crystal	symmetry	case	functional	remark	result
V5Si3	P63/mcm	dilute B solute on Si's site	DFT (r2SCAN)	with a chemical potential of -0.92 eV for the replaced atom	heat of solution from its element -0.24 eV
Pt2Ge3	Pnma, orthorhombic	(100) surface plane, Ge termination above Ge and Pt	DFT (r2SCAN)	-	work function 4.76 eV